| Crystal | Symmetry | System | Theory | Remark | Result |
|---|---|---|---|---|---|
| MoNi | P4/nmm | (100) surface, 11.0 Å film | EAM (force field) | - | surface energy 2.18 J/m² |
| trigonal MgCd₃Zn₂Te₆ | P3m1, no. 156 | neutral Te vacancy (V_{Te}) (site 4 of 6), 36-atom cell, from the pure elements | PBEsol | - | formation energy 2.48 eV |
| rhombohedral ordered AlP₀.₇₅As₀.₂₅ | R3m, no. 160 | Sb atom occupying an As lattice site (Sb_{As}), 1 in 4 | LDA | doubtful: it includes the strain energy of another functional's geometry | substitution energy 1.15 eV |
| monoclinic ordered Ga₀.₇₅Al₀.₂₅As₀.₅P₀.₂₅Sb₀.₂₅ | Pm, no. 6 | - | PBEsol | - | mean distance from As to its 4 nearest neighbours 2.462 Å; mean distance from P to its 4 nearest neighbours 2.399 Å |
| InP | - | (110)-oriented film, about 12 Å thick | HSE06@PBE | - | calculated band gap 1.79 eV |
| trigonal TaSnSe₄ | P-3m1, no. 164 | neutral interstitial F (Fᵢ), 24-atom cell, from the pure elements | r2SCAN+D3(BJ) | - | formation energy -1.94 eV |
| MnP-type WP | - | (100) surface, 11.4 Å film | vdW-DF-C09 | - | work function 4.96 eV |
| tetragonal LiRuSn₄ | I4/mcm, no. 140 | neutral antisite Li on the Sn sublattice (Li_{Sn}), 24-atom cell | LAK | - | density of states within about 0.4 eV of the Fermi level 0.397 states/eV per atom |